First-principles data

[DFT-LDA] tin germanide (Sn5Ge7) in P3: N(E) within ~0.4 eV of E_F = 0.108 states/eV per atom
[r2SCAN meta-GGA] calcium palladium copper germanide (Ca2PdCu4Ge3) in P-4m2, neutral Va_Ge center (5-fold site), 30-atom supercell: N(E) within ~0.4 eV of E_F = 0.400 states/eV per atom
[HSE06 hybrid DFT] Mg2AuZn3 in Fmmm, neutral Au-on-Mg antisite (next to 2 Au, 2 Mg and 10 Zn), 36-atom cell: N(E) within ~0.4 eV of E_F = 0.247 states/eV per atom
[HSE06 hybrid DFT] AgCuPS4 in I-4, neutral Ag vacancy, 35-atom cell: N(E) within ~0.4 eV of E_F = 0.480 states/eV per atom
[r2SCAN meta-GGA] ordered Sn0.5Ge0.5 in P-4m2, As_Ge center (next to 2 Ge and 2 Sn), 1 out of 16: N(E) within ~0.4 eV of E_F = 0.130 states/eV per atom
[DFT (PBEsol)] Ti2NbRu6Al3 in P-3m1: N(E) within ~0.4 eV of E_F = 0.704 states/eV per atom, G_VRH = 103.2 GPa, Hill-averaged Young's modulus = 270.0 GPa, C11 = 373.9 GPa, C12 = 166.5 GPa, C13 = 164.3 GPa
[HISS] Ta-Mo compound Ta7Mo in Pmmm, Nb_Ta center (site 4 of 5), 1 out of 28: N(E) within ~0.4 eV of E_F = 0.873 states/eV per atom
[HSE06 hybrid DFT] Zr3Ta4C7 in C2/m, Sc substituting for Zr (site 1 of 2), 1 in 9: N(E) within ~0.4 eV of E_F = 0.199 states/eV per atom
[r2SCAN meta-GGA] Ag-In-Sn compound AgInSn2 in P4/mmm: N(E) within ~0.4 eV of E_F = 0.391 states/eV per atom
[DFT-LDA] vanadium digermanide in I4/mmm, neutral Va_V center, 27-atom supercell: N(E) within ~0.4 eV of E_F = 0.625 states/eV per atom
[HSE06 hybrid DFT] Ru-Ni-Ag compound RuNi4Ag3 in P1: N(E) within ~0.4 eV of E_F = 0.309 states/eV per atom, spin polarization near E_F = -21.65 %, largest local spin magnetic moment μ_spin = 1.889 μB
[rMS-RPBEl] Y-Zn-Ga compound YZn4Ga in Cmmm: N(E) within ~0.4 eV of E_F = 0.288 states/eV per atom
[HSE06 hybrid DFT] scandium silver germanide (Sc3Ag4Ge2) in P31m, neutral N_i center, 27-atom supercell: N(E) within ~0.4 eV of E_F = 0.344 states/eV per atom
[GAM] Ti-Ta-Ru-Al compound Ti2TaRu4Al in R3m, neutral Va_Ta center, 32-atom supercell: N(E) within ~0.4 eV of E_F = 0.569 states/eV per atom
[r²SCAN+rVV10] Ta-Co-Al compound TaCo6Al in P-6m2: N(E) within ~0.4 eV of E_F = 0.963 states/eV per atom, spin polarization near E_F = -66.96 %, largest local spin magnetic moment μ_spin = 1.364 μB
[HSE06 hybrid DFT] θ-Ga2Cu in P4/mmm, Si_Ga center, doped with 25% silicon: N(E) within ~0.4 eV of E_F = 0.204 states/eV per atom
[SCAN+rVV10] Sc8P3Te3S in R-3m, neutral Va_Sc center (5-fold site), 30-atom supercell: N(E) within ~0.4 eV of E_F = 0.502 states/eV per atom
[revTPSS] La8Ge5Te in I-4, Pb substituting for Ge (site 1 of 2), 1 in 10: N(E) within ~0.4 eV of E_F = 0.734 states/eV per atom
[N12] Ca-Zn-Bi compound Ca2Zn2Bi3 in P-1, In_Bi center (next to 1 Bi, 6 Ca and 1 Zn), 1 out of 12: N(E) within ~0.4 eV of E_F = 0.224 states/eV per atom
[optB88-vdW] calcium tantalum oxide (Ca6TaO8) in Fm-3m: N(E) within ~0.4 eV of E_F = 0.313 states/eV per atom
[DFT (PBEsol)] Au-In compound Au4In in C2/m, neutral Va_Au center, 30-atom supercell: N(E) within ~0.4 eV of E_F = 0.309 states/eV per atom
[HSE06 hybrid DFT] cobalt silver selenide (Co4AgSe8) in I-4m2, neutral Se_i center, 26-atom supercell: N(E) within ~0.4 eV of E_F = 0.245 states/eV per atom
[r²SCAN+SOC] Sc-Zr-Bi compound ScZrBi in I4/mmm, neutral Va_Sc center, 30-atom supercell: N(E) within ~0.4 eV of E_F = 0.916 states/eV per atom
[HSE06 hybrid DFT] Ba2ZnSi3 in Fmmm, Cu substituting for Zn, 1 in 4: N(E) within ~0.4 eV of E_F = 0.337 states/eV per atom
[DFT (PBEsol)] TiVWMn in F-43m: N(E) within ~0.4 eV of E_F = 1.076 states/eV per atom
[DFT-LDA] Sc5CCl8 in C2/m, S_Cl center (site 2 of 4), 1 out of 16: N(E) within ~0.4 eV of E_F = 0.365 states/eV per atom
[r2SCAN meta-GGA] Ba-Ni-Cu compound Ba6NiCu in P-31c: N(E) within ~0.4 eV of E_F = 0.936 states/eV per atom
[DFT (PBEsol)] scandium bismuth selenide (Sc3Bi2Se) in C2/m: N(E) within ~0.4 eV of E_F = 0.459 states/eV per atom
[DFT (PBEsol)] Ag2Cu in P4/mmm, neutral Ag-on-Cu antisite, 24-atom cell: N(E) within ~0.4 eV of E_F = 0.271 states/eV per atom
[HSE06 hybrid DFT] Cu3SbTe4 in I-42m: N(E) within ~0.4 eV of E_F = 0.187 states/eV per atom
[DFT (PBEsol)] Rh-Pd-Ag compound RhPd14Ag in Amm2, neutral Rh_Pd center (site 3 of 7), 48-atom supercell: N(E) within ~0.4 eV of E_F = 1.657 states/eV per atom, total magnetization of the cell = 0.000 μB, largest local spin magnetic moment μ_spin = 0.000 μB
[vdW-DF] Sr-Cu compound Sr5Cu3 in Fmmm, neutral Va_Sr center (4-fold site), 32-atom supercell: N(E) within ~0.4 eV of E_F = 0.678 states/eV per atom